Computed values

BeGeSb2 (#122) by DFT-PBEsol (remark: without LO-TO splitting) -> highest Γ-point phonon frequency 502 cm-1
Sn5Ge5Si6 (P3m1), neutral Si vacancy (site 3 of 6), 48-atom cell, from the pure elements by r²SCAN+rVV10+SOC (remark: doubtful: it includes the strain energy of another functional's geometry) -> E_form -0.5 eV
Ta5Mn4Fe (#123) by DFT-PBEsol -> elastic stiffness constant C13 148.8 GPa, elastic stiffness constant C33 474.1 GPa, elastic stiffness constant C44 82.85 GPa, highest spin moment of any atom 0.793 μB, Poisson's ratio (Voigt–Reuss–Hill average) 0.314, longitudinal acoustic velocity (polycrystalline average) 5.330 km s⁻¹
Hf2Pd2Te7Cl (#12), short dopant–dopant distance by optB88-vdW -> DOS within ~0.4 eV of E_F 0.427 states/eV per atom
RhPdNiAl (#216) by OFR2 -> DOS within ~0.4 eV of E_F 0.983 states/eV per atom, spin polarization ratio near the Fermi energy -52.99 %, highest spin moment of any atom 0.707 μB
Ti3MnFe2 (#123), Mg substitutional on Mn (Mg_Mn), 1 of 4 replaced by DFT (r2SCAN) (remark: doubtful) -> lattice parameter a 3.027 Å, length of lattice vector c 9.290 Å, ⟨d⟩ from the doped site to its 8 NNs 2.776 Å, ΔV/V (per-atom volumes) 9.745 %
MgPtAl5 (#123), neutral antisite Al on the Mg sublattice (Al_Mg), 28-atom simulation cell by HISS -> DOS within ~0.4 eV of E_F 0.275 states/eV per atom
Sc4C2F3, B substitutional on C (B_C) in a sheet, 1 of 8 replaced by r²SCAN+D3(BJ)-ATM -> E_vac − E_F 3.6 eV
Rh2CuSi (#123), In substitutional on Si (In_Si), 1 of 8 replaced by DFT (r2SCAN) -> DOS within ~0.4 eV of E_F 0.509 states/eV per atom
Hf2Zr2Ni3As8 (#115) by WC -> DOS within ~0.4 eV of E_F 0.432 states/eV per atom
BaIn4Sb2 (#12) by mTASK -> DOS within ~0.2 eV of E_F 0.225 states/eV per atom
MgCdZn2Se4 (#8) by DFT-PBEsol -> atomic volume 25 Å³/atom
CsAgBiCl6 (#5), (100)-oriented surface, film thickness 3.6 Å by HSEsol -> calculated bandgap energy 0.0 eV
Rh3NiAl6 (P3m1), neutral Rh vacancy (site 2 of 3), 30-atom cell by DFT (r2SCAN) -> mean outward relaxation of the nearest neighbours around the defect 0.006 Å, maximum host-atom displacement Δr_max 0.103 Å
AmOCl (#129), neutral vacancy on the O sublattice (V_O), 24-atom simulation cell by DFT (r2SCAN) (remark: doubtful) -> DOS within ~0.4 eV of E_F 0.801 states/eV per atom, spin polarization ratio near the Fermi energy 100 %
α-PbO2-type SnO2 (Pbcn), P substituting for O, 1 in 16 by hybrid DFT (HSE06) (remark: doubtful: it includes the strain energy of another functional's geometry) -> energy of substitution 6.3 eV
La4Zn3Ga (#166), (11-20)-oriented surface, film thickness 5.2 Å by DFT-PBEsol -> DOS within ~0.2 eV of E_F 1.437 states/eV per atom
Ni5Cu4 (I4/mmm) by hybrid DFT (HSE06) (remark: doubtful: the run may have ended in a false, metastable or unconverged electronic or spin state) -> DOS within ~0.2 eV of E_F 0.369 states/eV per atom, spin polarization ratio near the Fermi energy -43.41 %, highest spin moment of any atom 0.945 μB
Pt3Sb2 (Ibam), (110) surface, 11.1 Å film by DFT (r2SCAN) -> E_vac − E_F 4.6 eV
ScGe2 (#63), (001)-oriented surface, film thickness 7.6 Å by hybrid DFT (HSE06) -> DOS within ~0.2 eV of E_F 0.413 states/eV per atom
GeSbTe3 (P21/m) by DFT (LDA) (remark: doubtful: it includes the strain energy of another functional's geometry) -> formation energy -0.1 eV per atom
HfZrTi2S4Se4 (C2/m) by vdW-DF2 -> atomic volume 25 Å³/atom
Mg2AsP7 (#1) by DFT-PBEsol -> longitudinal acoustic velocity (polycrystalline average) 6.122 km s⁻¹, polycrystalline transverse sound velocity 3.519 km s⁻¹, Debye temperature from elastic constants 430.3 K
La12In3Al (#123), Sr substitutional on La (Sr_La) (site 3 of 5), 1 of 24 replaced by DFT (r2SCAN) -> lattice parameter a 5.057 Å, length of lattice vector c 20.30 Å, ⟨d⟩ from the doped site to its 12 NNs 3.653 Å, ΔV/V (per-atom volumes) 0.669 %